Simulation summary

carborundum (space group No. 216), Li_i at the C-terminated core of the 90° Shockley partial, Burgers vector 1/6⟨112⟩, line along ⟨110⟩, glide plane (111), core structure: glide set, with the double-period reconstruction, one defect per 12.3 Å of line
functional: HSE06 on r2SCAN geometries
remark: the same calculation in r2SCAN missed its lab check in Si
defect–dislocation binding energy for q = +1, positive for attraction: 0.86 eV

Si (space group Fd-3m), Au on Si's site at the perfect screw dislocation, Burgers vector 1/2⟨110⟩, line along ⟨110⟩, core structure: glide set, reconstructed with a double period, one defect per 15.4 Å of line
functional: r2SCAN
remark: this method missed its lab check
defect–dislocation binding energy for q = 0, positive for attraction: 1.57 eV
defect–dislocation binding energy for q = +1, positive for attraction: 1.63 eV
defect–dislocation binding energy for q = -1, positive for attraction: 1.64 eV